When the H_i–Si_B complex in cubic boron nitride (charge 0, atom: N with 3 B at 1.52 to 1.60 Å and 1 Si at 1.71 Å, 1.7 Å from the defect) is calculated with PBEsol ΔSCF on r²SCAN geometries (remark: such values missed their lab check), the ΔE_B(N 1s) relative to the perfect crystal is -0.24 eV.
When one H2 molecule in glassy ZrO2 (single-cell bottleneck in a ring containing 4 zirconium and 4 oxygen atoms, center-to-nearest-atom distance 1.66 Å in the pristine glass, closest approach 1.57 Å between H and O) is calculated with PBE0-D3(BJ) on r²SCAN+rVV10 geometries (remark: not checked against measurements; a learned potential made the glass; for the intact gas, which may also react with the glass), the permeation activation energy E_P (maximum along the most favorable pathway through the glass, measured from the free gas) is 1.94 eV and the diffusion barrier (highest point on the lowest-barrier path through the glass, relative to the lowest-energy site) is 1.67 eV.
When a 3C-SiC crystal (F-43m) with 1.8×10²¹ boron atoms per cubic centimeter incorporated on 3.7% of its silicon sites (regularly spaced neutral dopants, constrained to the pristine r2SCAN cell, no SO coupling) is calculated with LAK on r²SCAN geometries (remark: the same calculation in HSE06 missed its lab check), the calculated band gap change of the undoped host at the same hole concentration in a jellium background is 0.049 eV, the hole optical mass in the jellium-doped pure host at equal carrier density is 0.718 mₑ and the unscreened ħω_p (undoped host, same hole concentration in jellium) is 1.85 eV.
When the gas-phase reaction CH3CH2SH + cyclo[NHSiH2NHSiH2] → CH3CH2SSiH2NHSiH2NH2 (second reactant: a molecular model of a silazane ring of two Si; surface modeled: silicon nitride) is calculated with CCSD(T)//ωB97X-D3(BJ) (remark: not checked against measurements; a structure keeps a stray imaginary mode), the enthalpy of reaction at 298 K is -89.8 kJ/mol.
When the reaction Rh(C2H4)2(Cp)* → Rh(C2H4)(Cp)* + C2H4* on Al/Rh-terminated RhAl(110) is calculated with optB88-vdW//rev-vdW-DF2 (remark: this method puts whole depositions too far uphill), the ΔE of reaction with adsorbates at infinite separation is -1.41 eV.
When an isolated pair of neutral Ca and In atoms (lowest electronic state found, head-on collision, by centre-of-mass energy) is calculated with scalar-relativistic MP2 (remark: not checked against measurements), the distance of closest approach r_0 at E = 1000 eV is 0.600 Å and the distance of closest approach r_0 at E = 3000 eV is 0.4084 Å.
We ran optB88-vdW//r²SCAN+rVV10 on the reaction O-H* + Ru(EtCp)2 → O-Ru(EtCp)* + EtCpH (Ru(EtCp)2 = bis(ethylcyclopentadienyl)ruthenium) at a full inhibitor layer of aniline (bound by aniline + OH* → C6H6N* + H2O; 3.6 per nm²) on wurtzite CoO(0001) with 5.7 bridging OH per nm² (a model of cobalt's native oxide) (1.40 nm² cell) (remark: not checked against measurements; a higher saddle may lie on the way; an unconfirmed saddle; other bonds change too; this method nearly closes the oxide's gap) and found that its TS energy relative to separated reactants is 2.06 eV, its surface reaction barrier starting from the adsorbed state is 3.03 eV and its ΔE_TS, inhibited minus uninhibited surface, each at its best site is 1.43 eV.
When gaseous WF6(SMe2)⁺ (doublet, in loosely held pieces, cation of: (dimethyl sulfide)hexafluorotungsten) is calculated with ωB97X-D3(BJ), the Hirshfeld atomic charge of W is 1.01 e, the min. signed Hirshfeld charge on one F atom is -0.19 e, the maximum Hirshfeld partial charge among the F atoms is -0.12 e, the Hirshfeld N_α − N_β for the W atom is 0.01 and the Hirshfeld spin population on each F atom is 0.00.
We ran HSE06-D3(BJ)//r²SCAN+rVV10 on the reaction C (second layer) + Si (top layer) → C (top layer) + Si (second layer) (direct exchange between the top two layers; the two bonded atoms swap places directly, with no adatom or vacancy to help) on chlorine-terminated Si(001)-2×1 surface, in-plane strain −3.0% (positive = tensile) (in-plane supercell area 2.22 nm²) (remark: not checked against measurements) and found that its activation energy E_a is 3.85 eV and its reverse activation barrier with an intermediate as starting state is 2.42 eV.
When the gas-phase reaction BCl2(SH) → BCl2 + SH is calculated with PBE0-D3(BJ), the length of the B-S bond to the dissociating ligand before dissociation is 1.787 Å, the total WMBO to the leaving ligand is 1.32, the relaxed force constant of the breaking bond is 344 N/m, the q_Bader(leaving ligand) in the reactant is -0.55 e and the electronic dissociation energy with fragments kept at their geometries in the reactant is 448 kJ/mol.
When solid Mg(C5H5)2 (molecular crystal, space group P21/c, 2 formula units per primitive cell, hypothetical packing copied from the Fe analogue) is calculated with r²SCAN-D4//rev-vdW-DF2 (remark: the same calculation in rev-vdW-DF2 missed its lab check on differences between like compounds), the static sublimation energy without vibrational contributions is 74.9 kJ/mol, the enthalpy of sublimation at 298 K is 68.6 kJ/mol and the D4 vdW part of the vibrationless sublimation energy is 42.4 kJ/mol.
When BaZn2Sn2 (space group P4/nmm, no. 129) (r2SCAN lattice parameters and atomic positions) is calculated with r²SCAN + Boltzmann transport with a constant relaxation time (remark: this method missed its lab check on Hall coefficients for a constant mean free path; may not be converged; so anisotropic that a polycrystal's value can lie far from the mean), the weak-field ordinary Hall coefficient at 295 K with the magnetic field along the a axis is 2.31 ×10⁻¹⁰ m³/C, the R_H (ordinary, B → 0, B ∥ c, T = 295 K, negative if electron-like) is 1.00 ×10⁻¹⁰ m³/C and the ordinary ⟨R_H⟩ (295 K, B → 0, orientation average) is 1.87 ×10⁻¹⁰ m³/C.